DFT results

| formula | symmetry | case | functional | mean atomic volume [Å3/atom] |
|---|---|---|---|---|
| kesterite Cu2CdGeSe4 | I-4 | - | HSE06 | 23 |
| triclinic NbV3O10 | P1 | at 3 GPa | r2SCAN | 12 |
| orthorhombic Rb4O8ICl3 | Imm2 | +1% uniaxial strain along [010] | PBEsol | 20 |
| monoclinic MgCd3SeTe3 | Cm | - | PET-OMAD-S+D3(BJ) (machine-learned potential) | 31 |